First-principles data

a-Y$_{0.47}$Al$_{0.31}$Hf$_{0.22}$O$_{1.61}$ was studied in r2SCAN+rVV10 (remark: a learned potential made the glass; this method failed its lab check; its conductivities tend to be low), where its Allen-Feldman thermal conductivity (600 K) equals 1.01 W/(m K). a-Al$_{0.7}$Mg$_{0.24}$Y$_{0.06}$O$_{1.38}$ was studied in r2SCAN+rVV10 (remark: a learned potential made the glass), where its harmonic heat capacity (100 K) equals 0.231 J/(g K), its harmonic heat capacity (150 K) equals 0.403 J/(g K), its harmonic heat capacity (200 K) equals 0.551 J/(g K), its harmonic heat capacity (250 K) equals 0.670 J/(g K), its harmonic heat capacity (300 K) equals 0.763 J/(g K) and its harmonic heat capacity (400 K) equals 0.889 J/(g K). Within r2SCAN+rVV10, a-Si$_{0.35}$Al$_{0.34}$Na$_{0.31}$O$_{1.365}$ (remark: a learned potential made the glass) is found to have a density of 2.509 g/cm³, a Young's modulus of 71.125 GPa, a mean coordination of the cations of 4.461, a mean bond length of 1.971 Å and a formation energy of -2.923 eV/atom. Within r2SCAN+rVV10, a-Sn$_{0.52}$In$_{0.38}$Si$_{0.1}$O$_{1.81}$ (remark: a learned potential made the glass) is found to have a mean Born charge (In) of 3.37 e, a mean Born charge (O) of -2.05 e, a mean Born charge (Si) of 3.37 e and a mean Born charge (Sn) of 4.05 e.